Calculations on Ba4Cd4P4BrCl3 [R3m] with rev-vdW-DF2 yield an energy of mixing from BaCdPCl and BaCdPBr in the R3m structure of 1.144 meV/atom.